Computed values

Within PBEsol, Si: silicon with 3 O added, structure ab2281 is found to have an energy from the start of -0.41 eV.
HfO2: the (−111) surface of monoclinic HfO2 with 1 N and 3 H added, and 2 O removed, structure 37db09 was studied in PBEsol, where its energy from the start equals -1.51 eV.